Simulation summary

1. Ir(EtCp)(cod) adsorbed on Ir(111) precovered with 7.4 O per nm², 1.61 nm² cell, cod: 1,5-cyclooctadiene: RPBE//rev-vdW-DF2 (remark: the same calculation in rev-vdW-DF2 missed its lab check on clean surfaces; includes a transfer of charge that depends on the cell, and is probably overstated; it binds differently on the clean surface) coverage-induced change in adsorption energy from the clean surface (positive if weaker) 0.05 eV
2. O_ad on Cp/Mo(110) with a Cp surface density of 1.7 nm⁻², in-plane cell area 1.75 nm²: RPBE//rev-vdW-DF2 (remark: the same calculation in rev-vdW-DF2 missed its lab check on clean surfaces; the clean surface's cell may differ in width) coverage-induced change in adsorption energy from the clean surface (positive if weaker) 0.11 eV
3. HCOOH adsorbed on ethylbenzene-precovered Ru(0001) (1.3 PhEt/nm²), 1.59 nm² cell, PhEt: ethylbenzene: r2SCAN+rVV10//rev-vdW-DF2 (remark: the same calculation in rev-vdW-DF2 missed its lab check on clean surfaces; the clean surface's cell may differ in width) coverage-induced change in adsorption energy from the clean surface (positive if weaker) 0.13 eV
4. CH3 adsorbed on Rh(111) precovered with 1.9 acac per nm², 1.57 nm² cell, acac: acetylacetonate: rev-vdW-DF2 (remark: this method missed its lab check on clean surfaces; the clean surface's cell may differ in width) coverage-induced change in adsorption energy from the clean surface (positive if weaker) 0.03 eV